Calculated properties

Calculations on the (001) IrO₂ surface (Pa3̄) (film thickness 7.3 Å) with PBEsol yield an average nearest-neighbor distance ⟨dNN⟩ of 1.934 Å, a vertical distance between the film's topmost and bottommost nuclei of 6.335 Å and a shortest interatomic distance of 1.870 Å. Calculations on the (010) ordered W₀.₅Mo₀.₅Si₂ surface (Cmmm) (film thickness 7.9 Å) with PBE yield an average nearest-neighbor distance ⟨dNN⟩ of 2.541 Å, a vertical distance between the film's topmost and bottommost nuclei of 6.346 Å and a shortest interatomic distance of 2.524 Å. Calculations on Fe₃Co₂ (R3̄m) with PBE yield a ΔEf of -0.02 eV atom⁻¹. With PBEsol, we obtain for LiAgTa₂Te₆ (C2/m) a lowest zone-center optical phonon frequency (negative if imaginary) of -45.12 1/cm.